DFT results

| Formula | Space group | Case | Method | Remark | l = 1 component of the spin population in the atom's PAW sphere [electrons] |
|---|---|---|---|---|---|
| monoclinic HfO₂ | - | zirconium-nitrogen pair (Zr_Hf–Nᵢ), charge 0, spin 1/2, about C1 symmetry, nucleus: N with 1 O at 1.38 Å, 2 Hf at 2.18 to 2.21 Å and 1 Zr at 2.73 Å, part of the defect and with the most spin | HSE | this charge is never the stable one | 0.479 |
| α-Al₂O₃ | R-3c | magnesium-nitrogen pair (MgAl–NO), charge +1, spin 1/2, about C1 symmetry, nucleus: O with 4 Al at 1.83 to 2.00 Å, 2.44 Å from the atom with the most spin | HSE | - | 0.035 |